Computed values

- La2BiRhO6 [P21/c]: r²SCAN band gap pressure coefficient 3.1 meV/GPa, calculated V(dE_g/dV) -0.48 eV, calculated derivative of the smallest direct gap with respect to ln V -0.51 eV, bulk modulus 157 GPa